DFT results

With rev-vdW-DF2//r²SCAN+rVV10, we obtain for the reaction aniline → NHPh* + H* (by N-H scission) on hydroxylated ZrO2(-111) in the monoclinic phase, with 4.5 bridging OH/nm² (simulation cell cross-section 1.33 nm²) (remark: r2SCAN+rVV10 missed its lab check on barriers) a transition-state energy (relative to the separated reactants) of -0.56 eV.
With optB88-vdW//r²SCAN+rVV10, we obtain for the reaction O-H* + HfCl4 → O-HfCl3* + HCl at a full inhibitor layer of trimethoxy(propyl)silane (bound by Si(nPr)(OMe)3 + H* → SiC5H13O2* + CH4O; 2.8 per nm²) on a-SiO2 (4.1 OH/nm²) (simulation cell cross-section 1.45 nm²) (remark: not checked against measurements; an unconfirmed saddle; one patch of a glass that a learned potential made; the slab has a lower form) a transition-state energy (relative to the separated reactants) of 0.13 eV, an activation barrier (from the adsorbed state) of 1.14 eV and a shift of the transition-state energy by the inhibitor (inhibited less uninhibited surface, each at its best site) of 0.83 eV.
Calculations on the reaction [C4H6O2]H* + RuO4 → [C4H6O2]ORuO2(OH)* at a full inhibitor layer of butanoic acid (bound by nPrCOOH + NH2* → C4H7O2* + NH3; 4.3 per nm²), less one molecule per cell, on a-Si3N4 slab terminated by NH2 (4.3 nm⁻²) and NH (4.3 nm⁻²) (simulation cell cross-section 1.16 nm²) with rev-vdW-DF2//r²SCAN+rVV10 (remark: not checked against measurements; its edge-sharing tetrahedra may be unusually reactive; one patch of a glass that a learned potential made; the slab has a lower form) yield a transition-state energy (relative to the separated reactants) of 0.68 eV, an activation barrier (from the adsorbed state) of 1.07 eV and a reaction energy (from the separated reactants to the adsorbed products) of -0.73 eV.
With optB88-vdW//r²SCAN+rVV10, we obtain for the reaction Hf(MeCp)2Me(OMe) → Hf(MeCp)2(OMe)* + Me* (Hf(MeCp)2Me(OMe) = methoxo(methyl)bis(methylcyclopentadienyl)hafnium) at a full inhibitor layer of butanal (bound by butanal → C4H7O* + ½ H2; 4.0 per nm²) on clean W(110) surface (simulation cell cross-section 1.48 nm²) (remark: not checked against measurements; an unconfirmed saddle) a transition-state energy (relative to the separated reactants) of 1.98 eV, an activation barrier (from the adsorbed state) of 2.93 eV and a shift of the transition-state energy by the inhibitor (inhibited less uninhibited surface, each at its best site) of 4.39 eV.